DFT results

RPBE//rev-vdW-DF2 run on alpha-boron suboxide (remark: not checked against measurements) finished: harmonic free energy of formation at 200 °C (from α-boron and O2 gas at 1 bar) = -0.572 eV/atom, harmonic free energy of formation at 300 °C (from α-boron and O2 gas at 1 bar) = -0.557 eV/atom, harmonic free energy of formation at 400 °C (from α-boron and O2 gas at 1 bar) = -0.542 eV/atom
transition-state theory on rev-vdW-DF2//r2SCAN+rVV10 run on amorphous Al2O3 with 7.2 OH per nm², reaction C4H12NSi* + H2 → C4H13NSi + H* at a full inhibitor layer of bis(dimethylamino)dimethylsilane (bound by SiMe2(NMe2)2 + H* → SiC4H12N* + C2H7N; 1.8 per nm²), 1.11 nm² cell, gas at 10 Pa (remark: r2SCAN+rVV10 missed its lab check on layers' densities and losses; one patch of a glass that a learned potential made; the slab has a lower form; with estimated vibrations) finished: log10 of the net rate per site in s⁻¹, ignoring competing reactions (150 °C) = -25.5, log10 of the net rate per site in s⁻¹, ignoring competing reactions (250 °C) = -19.9, log10 of the net rate per site in s⁻¹, ignoring competing reactions (350 °C) = -16.1, log10 of the net rate per site in s⁻¹, ignoring competing reactions (450 °C) = -13.3
scalar-relativistic r2SCAN run on an isolated pair of neutral Br and Kr atoms, lowest electronic state found, head-on collision, by centre-of-mass energy (remark: not checked against measurements) finished: distance of closest approach (at 1000 eV) = 0.620 Å, distance of closest approach (at 3000 eV) = 0.4349 Å
LAK on r2SCAN geometries run on amorphous InGaZnO4, O atom (of a hydroxyl; neighbours Zn at 1.97 Å (which has 4 O), Zn at 2.10 Å (5 O), In at 2.18 Å (6 O); H at 0.993 Å; 0.99 Å from the defect) at interstitial H (charge -1; as a hydroxyl; nearest metals Zn at 2.4 Å, Zn at 2.5 Å, Zn at 2.6 Å, In at 2.6 Å and Ga at 2.8 Å) (remark: such values missed their lab check; a learned potential made the glass; it may ionize in a larger cell; metals trap two of the electrons, and in HSE06 such forms are almost never as stable as charge +1) finished: quadrupole coupling C_Q of ¹⁷O = -4.71 MHz, field-gradient asymmetry η = 0.26